Formula; Symmetry; Method; Volume [Å³/atom]
FeIr2Be; #225; DFT-r2SCAN; 12.3